First-principles data

Task: estimate the DFT-PBEsol result for the point defect $\mathrm{Li_{Zn}}$ in CdMg$_{4}$O$_{6}$Zn (No. 164) (1 in 4) (remark: doubtful).
Answer: total magnetization of the cell 0.495 μB and maximum site-projected spin moment 0.044 μB

Task: estimate the DFT-PBE result for the point defect $\mathrm{N_{O}}$ (3-fold site) in O$_{4}$SiSn (No. 65) (1 in 16).
Answer: total magnetization of the cell 1 μB and maximum site-projected spin moment 0.856 μB